r2SCAN gives a Vac_O center in cubic scandium(III) oxide (charge +2) (remark: such values missed their lab check, which had only other elements) an initial-state Sc 2p binding-energy shift from the perfect crystal (mean over 2 atoms 2.3 Å from the defect's centre, the lower in value of 2 sorts there) of 0.35 eV, an initial-state Sc 2p binding-energy shift from the perfect crystal (one atom 2.3 Å from the defect's centre, the higher in value of 2 sorts there) of 0.45 eV, an initial-state Sc 2p binding-energy shift from the perfect crystal (one atom 2.4 Å from the defect's centre) of 0.44 eV and an initial-state Sc 2p binding-energy shift from the perfect crystal (one atom 3.7 Å from the defect's centre) of 0.52 eV.